Simulation summary

With PET-MAD-S 1.6 (machine-learned potential), we obtain for titanium tantalum molybdenum carbide (Ti4Ta3MoC6) (P1) an energy of formation of -0.82 eV/atom.
Calculations on a (010)-oriented surface of Ag-Ga-Al compound AgGa4Al3 (C2/m) (5.8 Å thick) with optB88-vdW (remark: doubtful: the cells may differ in a second way, such as a distortion that only some of them made, so their differences needn't come from the stated change) yield a work function of 4.22 eV.
With r²SCAN, we obtain for Zn3S2Te (P6_3mc) an energy of formation of -0.78 eV/atom.
With LDA, we obtain for SnZnGe2O6 (R3) a density of states within about 0.4 eV of the Fermi level of 0.127 states/eV per atom.